DFT results

| Formula | Symmetry | System | Theory | Solution energy of F on the C site [eV] | ΔH_sol(F on C site) at saturation [eV] | Misfit volume of substitutional fluorine on the carbon sublattice [Å3] |
|---|---|---|---|---|---|---|
| orthorhombic Zr4GaC2 | Cmcm, #63 | dilute F solute | DFT (r2SCAN) | -4.18 | 0.86 | 1.8 |
| orthorhombic TiV2C2 | Immm, #71 | dilute F solute | DFT (r2SCAN) | -1.69 | 2.98 | 1.0 |